Calculated properties

Compound; Space group; Functional; Remark; E_f [eV/atom]
RhPt4; R-3m; AM05; doubtful: it includes the strain energy of another functional's geometry; 0.01